Calculated properties

compound & space group & system & functional & remark & result & observed \\
\hline
Al4N2PAs & R3m & Hg substituting for Al (site 4 of 4), 1 in 16 & vdW-DF & - & electronic density of states near the Fermi level (within about 0.4 eV) 0.093 states/eV per atom & - \\
Y-Mn-Ni compound YMnNi$_{4}$ & F$\bar{4}$3m & - & vdW-DF-cx & - & electronic density of states near the Fermi level (within about 0.4 eV) 0.865 states/eV per atom; DOS spin polarization near E$_{F}$ -34.24 %; maximum atom-resolved spin moment 3.817 μB & - \\
scandium nitride (Sc$_{3}$N$_{2}$) & R$\bar{3}$m & - & DFT-PBEsol & - & electronic density of states near the Fermi level (within about 0.4 eV) 0.576 states/eV per atom & - \\
Sc-Ag-Ga compound Sc$_{2}$Ag$_{3}$Ga$_{2}$ & C2/m & gallium-site mercury, 1 in 8 & DFT-r2SCAN & - & electronic density of states near the Fermi level (within about 0.4 eV) 0.537 states/eV per atom & - \\
delta-Pd2Al3 & P-3m1 & - & MS-PBEl & - & electronic density of states near the Fermi level (within about 0.4 eV) 0.241 states/eV per atom & - \\
Hf$_{2}$TlC MAX phase & - & carbon-site boron, 1 in 8 & DFT-PBEsol & - & electronic density of states near the Fermi level (within about 0.4 eV) 0.308 states/eV per atom & - \\
Ta-Mo compound Ta$_{2}$Mo & P4/nmm & - & DFT-r2SCAN & - & electronic density of states near the Fermi level (within about 0.4 eV) 0.886 states/eV per atom & - \\
potassium zirconium niobium oxide (K$_{3}$ZrNb$_{2}$O$_{9}$) & P$\bar{3}$m1 & niobium-site tantalum, 1 in 6 & DFT-HSE06 & - & electronic density of states near the Fermi level (within about 0.4 eV) 0.337 states/eV per atom & - \\
Pd-Ag-Cu compound Pd$_{2}$AgCu$_{5}$ & I4/mmm & - & DFT-r2SCAN & - & electronic density of states near the Fermi level (within about 0.4 eV) 0.314 states/eV per atom & - \\
Fe-Co-Pt compound Fe$_{14}$CoPt & Pm$\bar{3}$m & neutral cobalt-on-iron antisite defect (site 1 of 3), 32-atom cell & DFT-PBEsol & - & electronic density of states near the Fermi level (within about 0.4 eV) 0.816 states/eV per atom; DOS spin polarization near E$_{F}$ 6.05 %; total spin magnetic moment of the cell 72.87 μB; maximum atom-resolved spin moment 2.597 μB & - \\
β-Nb2C & P-31m & Ti substituting for Nb, 1 in 18 & r2SCAN+rVV10 & - & electronic density of states near the Fermi level (within about 0.4 eV) 0.485 states/eV per atom & - \\
Sc-Hf-Zr compound ScHfZr$_{6}$ & Amm2 & - & DFT-PBEsol & - & electronic density of states near the Fermi level (within about 0.4 eV) 1.001 states/eV per atom & - \\
Fe2O3 & R-3c & - & DFT-PBEsol & - & electronic density of states near the Fermi level (within about 0.4 eV) 0.743 states/eV per atom; DOS spin polarization near E$_{F}$ -78.66 %; maximum atom-resolved spin moment 0.893 μB & ordered moment 5 μB (α, corundum, for Fe, approximate, neutron diffraction) \\
ordered Hf$_{0.5}$Zr$_{0.5}$Zn$_{2}$ & F$\bar{4}$3m & zinc-site aluminum, 1 in 16 & DFT (LDA) & - & electronic density of states near the Fermi level (within about 0.4 eV) 0.935 states/eV per atom & - \\
ordered Y$_{2}$Ge$_{0.5}$Sn$_{0.5}$Se & I$\bar{4}$m2 & neutral selenium-on-germanium antisite defect, 32-atom cell & DFT-HSE06 & - & electronic density of states near the Fermi level (within about 0.4 eV) 0.159 states/eV per atom & - \\
Sc-Mn-Al compound Sc$_{2}$Mn$_{3}$Al & R$\bar{3}$m & scandium-site lutetium, 1 in 8 & DFT-HSE06 & - & electronic density of states near the Fermi level (within about 0.4 eV) 0.535 states/eV per atom & - \\
A15 V$_{3}$Ir & - & iridium-site lithium, 1 in 8 & BLYP & - & electronic density of states near the Fermi level (within about 0.4 eV) 0.901 states/eV per atom & - \\
Ca-Pd-Ag compound Ca$_{4}$PdAg & P4/mcc & palladium-site platinum, 1 in 4 & DFT-PBEsol & - & electronic density of states near the Fermi level (within about 0.4 eV) 0.700 states/eV per atom & - \\
Ti3PtSi4 & Pm & W substituting for Ti (site 3 of 3), 1 in 12 & DFT-HSE06 & - & electronic density of states near the Fermi level (within about 0.4 eV) 0.395 states/eV per atom & - \\
silver gold telluride (AgAuTe) & C2/m & - & vdW-DF3-opt2 & - & electronic density of states near the Fermi level (within about 0.4 eV) 0.215 states/eV per atom & - \\
ordered Si$_{0.5}$Ge$_{0.5}$ & R3 & neutral missing silicon atom (next to 2 Ge and 2 Si), 32-atom cell & DFT-PBEsol & - & electronic density of states near the Fermi level (within about 0.4 eV) 0.205 states/eV per atom & - \\
Ba-Ag compound Ba$_{5}$Ag$_{3}$ & Fmmm & silver-site indium (10-fold site), 1 in 12 & HSE12s & - & electronic density of states near the Fermi level (within about 0.4 eV) 0.889 states/eV per atom & - \\
Mg-Pt-In compound Mg$_{5}$Pt$_{6}$In & Immm & - & DFT-PBEsol & - & electronic density of states near the Fermi level (within about 0.4 eV) 0.223 states/eV per atom; shear modulus (VRH average) 70.93 GPa; E$_{VRH}$ 182.9 GPa; VRH Poisson's ratio 0.289; longitudinal acoustic velocity (polycrystalline average) 4.387 km s⁻¹; speed of sound (shear waves, polycrystal) 2.389 km s⁻¹ & - \\
Co-Pt-Ni compound Co$_{5}$Pt$_{2}$Ni & R3m & cobalt-site copper (site 3 of 5), 20% Cu & DFT-PBEsol & - & electronic density of states near the Fermi level (within about 0.4 eV) 1.117 states/eV per atom; DOS spin polarization near E$_{F}$ -59.48 %; total spin magnetic moment of the cell 7.966 μB; maximum atom-resolved spin moment 1.810 μB & - \\
Ba2In2Bi2P & C2/m & Si substituting for Bi, 1 in 8 & DFT-PBEsol & - & electronic density of states near the Fermi level (within about 0.4 eV) 0.305 states/eV per atom & - \\
Ga$_{3}$BN$_{2}$As$_{2}$ & Cm & - & DFT-HSE06 & - & electronic density of states near the Fermi level (within about 0.4 eV) 0.032 states/eV per atom & - \\
Co-Ni-Al compound CoNi$_{4}$Al$_{3}$ & Cmmm & - & DFT-PBEsol & - & electronic density of states near the Fermi level (within about 0.4 eV) 0.705 states/eV per atom & - \\
hafnium zirconium titanium nitride (Hf$_{2}$Zr$_{4}$TiN$_{7}$) & Cm & - & HSEsol & - & electronic density of states near the Fermi level (within about 0.4 eV) 0.290 states/eV per atom & - \\
Zr-Pd-Ni-In compound Zr$_{2}$PdNi$_{3}$In$_{2}$ & P$\bar{4}$m2 & - & DFT-HSE06 & - & electronic density of states near the Fermi level (within about 0.4 eV) 0.522 states/eV per atom & - \\
Hf3S2Te4 & P3m1 & - & HISS & doubtful & electronic density of states near the Fermi level (within about 0.4 eV) 0.077 states/eV per atom & - \\
indium bismuthide & P4/nmm & bismuth-site phosphorus, 12.5% P & DFT (LDA) & - & electronic density of states near the Fermi level (within about 0.4 eV) 0.334 states/eV per atom & - \\
tin zinc chromium selenide (SnZnCrSe$_{4}$) & Imma & tin-site germanium, 1 in 4 & DFT-r2SCAN & - & electronic density of states near the Fermi level (within about 0.4 eV) 0.303 states/eV per atom; DOS spin polarization near E$_{F}$ 33.82 %; total spin magnetic moment of the cell 11.48 μB; maximum atom-resolved spin moment 3.113 μB & - \\